low-cristobalite SiO2 (101) facet terminated by single silanols at 4.9/nm², adsorbed product of the step O-SiPh(OMe)2* + H2O → O-SiPh(OH)(OMe)* + MeOH (earlier: SiPh(OMe)3 binds at O-H and loses OMe as MeOH), surface concentration Γ = 0.61 nm⁻²
functional: r2SCAN on r2SCAN+rVV10 geometries
remark: the product may have lower forms
shift of the vacuum level by the adsorbate (relative to the adsorbate-free surface): -0.36 eV